Computed values

| crystal | space group | theory | formation energy from the elements [eV/atom] |
|---|---|---|---|
| Mg4SSeTe2 | R3m | DFT-PBE | -1.06 |